Computed values

Within optB88-vdW, LiAlTe2 in R-3m is found to have a Voigt–Reuss–Hill shear modulus of 26.02 GPa, a VRH Young's modulus of 63.19 GPa, an elastic stiffness c11 of 90.41 GPa, an elastic stiffness c12 of 24.07 GPa and an elastic stiffness c13 of 13.83 GPa.

Within GGA-PBEsol, orthorhombic LaAg₂ in Imma, #74 is found to have a DOS within ~0.2 eV of EF of 0.812 states/eV per atom.

trigonal Ta₃W₃Al₂C₄ in P-3m1, #164 was studied in PET-OMat-S (machine-learned potential), where its bulk modulus B0 equals 223 GPa.

Experiment gives InP (cubic, F-43m) a bulk modulus of 71 GPa. Within GFN1-xTB (tight binding), hexagonal InP in P6₃/mmc, #194 is found to have a bulk modulus B0 of 91 GPa.

cubic Ta₂MoLi in Fm-3m, #225 was studied in GGA-PBEsol, where its N(EF) equals 0.825 states/eV per atom and its Fermi-surface average of vF equals 4.159 10⁵ m/s.

Within optB88-vdW, monoclinic S₃Cl₂ in P2₁/c, #14 (remark: doubtful) is found to have a conduction-band effective mass of 0.92 mₑ.

Within PET-OMAD-S (machine-learned potential), tetragonal ordered Hf₀.₂₅Ti₀.₇₅ in P4/mmm, #123 (+6.75% [110]/[001] shear strain) (remark: without LO-TO splitting) is found to have a highest optical phonon frequency at Γ of 236 1/cm.

cubic Sr₂CaMoO₆ in Fm-3m, #225 was studied in r²SCAN, where its formation enthalpy equals -2.9 eV per atom.

A 2D slab of ordered W₀.₅Mo₀.₅Te₂ was studied in GGA-PBE, where its valence band maximum below the vacuum level equals 4.8 eV.

orthorhombic InAsO₄ in Cmcm, #63 was studied in LDA, where its atomic volume equals 13 Å³ per atom.

cubic NiSi₂ in Fm-3m, #225 was studied in LDA, where its lowest zone-centre optic mode frequency (negative when imaginary) equals 314.5 1/cm.

Within GGA-PBEsol, trigonal TiCoNiSi₆ in P3m1, #156 (+2% strain along the [1-100] axis, no transverse cell relaxation) is found to have a calculated band gap of 0.0 eV.